DFT results

Calculations on Li$_2$CePN in I4/mcm with DFT-r2SCAN yield a nitrogen 2p occupation number per atom of 4.0 and a nitrogen 2p band centre (filled states only, valence band top at zero) of -1.87 eV. Calculations on Zr$_5$NbRh$_4$ in P4/mmm with DFT-r2SCAN yield a zirconium 4d occupation number per atom of 2.9, a centre of gravity of the occupied Zr 4d states with respect to the Fermi energy of -2.61 eV, a niobium 4d occupation number per atom of 4.4, a centre of gravity of the occupied Nb 4d states with respect to the Fermi energy of -1.47 eV, a rhodium 4d occupation number per atom of 8.3 and a centre of gravity of the occupied Rh 4d states with respect to the Fermi energy of -3.20 eV.